DFT results

Crystal, Space group, System, Theory, Remark, "Dislocation binding energy of the defect with charge 0, positive if attractive [eV]"
cubic Si, "Fd-3m, No. 227", "Pb on Si's site at the 90° Shockley partial, Burgers vector 1/6⟨112⟩, line along ⟨110⟩, glide plane (111), core structure: glide set, with the double-period reconstruction, one defect per 15.4 Å of line", HSE06 on r2SCAN geometries, the same calculation in r2SCAN missed its lab check, 0.62